Simulation summary

r2SCAN meta-GGA predicts that the (10-10) surface of Nb5CuSn3 (space group P63/mcm) (remark: on (10−10), next to Nb) has an energy barrier for H2O dissociation from the molecularly adsorbed state (r²SCAN) of 0.44 eV, a dissociative chemisorption energy of H2O with fragments on neighbouring sites at the r²SCAN level of -1.48 eV and a transition-state energy ETS for dissociative adsorption of H2O (r²SCAN) of -0.301 eV.

r²SCAN+rVV10 predicts that monoclinic Ge2Te3 (space group C2/c) has a crystallographic density Dx of 5.31 g/cm³, an energy above the lowest-energy combination of other phases of 18 meV/atom and an atomisation energy per atom of 3.15 eV per atom.

r2SCAN meta-GGA gives the (201) face of orthorhombic Zr4C3O (space group Cmmm) a workfunction of 2.86 eV.

HSE06 hybrid DFT gives tetragonal Cu2InBS4 (space group I-4) a calculated energy gap of 2.48 eV.

G₀W₀@r²SCAN (with r²SCAN's spin-orbit coupling added) predicts that MgZn3Se4 (space group P-43m) has a minimum vertical band gap from one-shot GW with spin-orbit coupling of 2.94 eV and a calculated direct QP gap minus fundamental QP gap (G_0W_0, SOC included) of 0.00 eV.

When Rh5Si3 (Pbam) is measured, the density is 9.47 g/cm³ (Rh5Ge3 type). DFT (PBEsol) predicts that orthorhombic Rh5Si3 (space group Pbam) has a crystallographic density Dx of 9.56 g/cm³, an energy above the lowest-energy combination of other phases of 17 meV/atom and a N(EF) of 0.55 per eV per atom.

r²SCAN+rVV10 gives orthorhombic lanthanum chromium triantimonide (space group Pbcm) a crystallographic density Dx of 7.13 g/cm³, an energy above the lowest-energy combination of other phases of 25 meV/atom, an atomisation energy per atom of 3.93 eV per atom and a N(EF) of 0.43 per eV per atom.

r2SCAN meta-GGA predicts that Hg2Cd2ZnSe5 (space group C2) has a magnetic moment per atom of 0.00 Bohr magnetons per atom.

r²SCAN+U predicts that triclinic MnZr7Mo8O32 (space group P1) has a largest atomic magnetic moment of 3.65 μ_B, a saturation magnetic polarisation Js of 0.43 T and a FM stabilisation energy against the most favourable competing order of 3 meV per magnetic atom.

r²SCAN+rVV10 gives the (11-1) face of triclinic CsBa3Ga5Se10Cl2 (space group P1) a surface energy per unit area of 0.50 J/m2.

When HfS2 (P-3m1) is measured, the band gap is 1.96 eV (n-type). r²SCAN+rVV10 gives 1T-hafnium disulfide (space group P-3m1) a calculated energy gap of 1.32 eV.

r2SCAN meta-GGA predicts that the (10-13) face of hexagonal GdZnGa (space group P6_3/mmc) has a workfunction of 3.43 eV.

r2SCAN meta-GGA predicts that the (11-1) surface of ZrTi7Nb8Sb8O48 (space group P1) has a surface energy per unit area of 0.76 J/m2.

r²SCAN+rVV10 gives the (100) face of monoclinic Hg4SiSe6 (space group Cc) a surface energy per unit area of 0.34 J/m2.

HSE06 hybrid DFT predicts that TlAs3O8 (space group C2/c) has a formation energy per atom of -1.16 eV per atom.

r2SCAN meta-GGA gives tetragonal Ba4Mo3O10 (space group I4/mmm) a largest atomic magnetic moment of 0.90 μ_B, a saturation magnetic polarisation Js of 0.00 T and a spin polarization ratio at the Fermi energy (absolute value) of 0.00 %.